First-principles data

crystal  symmetry  functional  remark  net magnetic moment μ [μB/atom]
Ta2MoSn  P4_2/mmc  DFT (r2SCAN)  -  0.00
NaReO3  Pm-3m  DFT (r2SCAN)  the magnetic order is undecided  0.00
NaBr2(ClO2)  C2  DFT (r2SCAN)  -  0.00
Cs2CaSnO4  Pnma  DFT (r2SCAN)  -  0.00
BaHgO3  Pm-3m  DFT (r2SCAN)  -  0.00
PbHg2Br3Cl3  R3  r2SCAN+rVV10  -  0.00
Pb3AsSe2  P-3m1  DFT (r2SCAN)  -  0.00
KYbPo2  P-3m1  r2SCAN+rVV10  -  0.00